Formula	Case	Theory	Remark	Si 2p ΔBE due to the defect (initial state, single atom, r = 1.6 Å from the defect centre) [eV]	Si 2p ΔBE due to the defect (initial state, single atom, r = 1.7 Å from the defect centre) [eV]	N 1s ΔBE due to the defect (initial state, single atom, r = 2.6 Å from the defect centre) [eV]	Si 2p ΔBE due to the defect (initial state, single atom, r = 2.9 Å from the defect centre) [eV]	Defect-induced initial-state N 1s binding-energy shift for one atom 3.0 Å from the defect center (lower-valued of 2 site types at that distance) [eV]	Initial-state ΔBE(N 1s) due to the defect (single atom, higher ΔBE of 2 site types 3.0 Å from defect center) [eV]
Si(111)–Si3N4 interface	N vacancy (charge +1; 1.2 Å into the amorphous Si3N4 from the interface; nearest its centre are Si at 1.6 Å, Si at 1.7 Å and N at 2.6 Å) in a stack	PBEsol on HSE06 geometries	atoms' shifts narrowly missed their lab check; one small model of the interface; atoms move off their sites	0.03	0.37	0.67	0.38	0.16	0.33